InGaZnO4 quenched into the amorphous state at 270 K ps⁻¹, 96 O atoms, defect-free, quenched sample 2 by HSE06 on r²SCAN geometries (remark: such values missed their lab check; a learned potential made the glass) -> mean absolute ¹⁷O quadrupolar coupling constant C_Q over all sites 4.21 MHz, site-averaged magnitude of the ¹⁷O NMR quadrupolar coupling C_Q (57 sites with 3 metal atoms in the first coordination shell) 4.98 MHz, site-averaged magnitude of the ¹⁷O NMR quadrupolar coupling C_Q (39 sites with 4 metal atoms in the first coordination shell) 3.09 MHz
polar orthorhombic (Pca21) Hf0.5Zr0.5O2 with N on 3.12% of the anion sites and compensating vacancies on 1.56% of the O sites, (001) film at +2% biaxial strain, one quasi-random Hf16Zr16O61N2 cell by r²SCAN+rVV10 (remark: not checked against measurements) -> cell length a 5.352 Å, b-axis lattice parameter 5.142 Å, c-axis lattice constant 5.023 Å
splitting of a free AlH(OH2) molecule into neutral Al(OH2) and H fragments by r²SCAN-D4//ωB97X-D3(BJ) (remark: not checked against measurements; a structure keeps a stray imaginary mode) -> bond strength (BDE, 0 K) 2.97 eV
monoclinic HfO2 (P21/c), C on O's site next to N on O's site, charge 0, spin 1/2, on the O site with 4 Hf at a mean 2.20 Å and the O site with 3 Hf at a mean 2.08 Å, about C1 symmetry, nucleus: Hf with 6 O at 2.05 to 2.25 Å and 1 N at 2.55 Å, 3.87 Å from the atom with the most spin by DFT-HSE06 (remark: this charge is never the stable one) -> atomic spin population (Voronoi partitioning) 0.015 electrons, integrated p spin density inside the atomic PAW sphere 0.001 electrons, atomic d spin population ρd (PAW sphere) 0.011 electrons